According to r2SCAN+rVV10 on rescaled PBEsol geometries, the solute Ru on the (110) surface of cubic W (Im-3m) (unreconstructed, with the step along [1-11], on the vicinal (5 4 -1) surface with terraces 11.6 Å wide, one Ru per 8.2 Å of step, with Ru in place of a top-layer W atom at the step's foot) has a local magnetic moment on Ru of 0.0 μB.